Simulation summary

r2SCAN+rVV10 run on hexagonal MoTe2, La_Mo (remark: the spin is unsure) finished: unpaired electrons (charge -2) = 1, unpaired electrons (charge -3) = 0.0, local moment on the La atom (charge -2, in its PAW sphere) = 0.02 μB
DFT-r2SCAN run on zircon (ZrSiO4), Cr_Si finished: unpaired electrons (charge +2) = 0.0, unpaired electrons (charge +1) = 1, unpaired electrons (charge 0) = 2, unpaired electrons (charge -1) = 3, unpaired electrons (charge -2) = 4, local moment on the Cr atom (charge +1, in its PAW sphere) = 0.93 μB